MnAgCu2 [R-3m, no. 166] by r2SCAN meta-GGA => lattice parameter a 4.280 Å, cell length c 10.52 Å, crystallographic density Dx 8.658 g/cm^3, avg. NN distance rNN 2.619 Å, minimum first-shell coordination distance d_min of Mn 2.619 Å, maximum first-shell bond length around manganese 2.637 Å
YZnPb [P63/mmc, no. 194], -2.25% equibiaxial strain in (11-20) by DFT (PBEsol) => mean atomic volume 23 A^3/atom